Simulation summary

LAK + Landauer transport run on Cl at the Σ9 (114)[1-10] symmetric tilt grain boundary in bcc W, interstitial, 2.35 solute atoms per nm² (remark: the same calculation in r2SCAN missed its lab check on pure metals' clean boundaries; may not be converged) finished: solute contribution to the specific grain boundary resistance = 0.4 fΩ m², AR = 1.94 fΩ m², 1 − T̄ (T̄ = mean electron transmission probability) = 59.8 %, specific Landauer conductance (per unit area) = 0.3079 ×10¹⁵ S/m²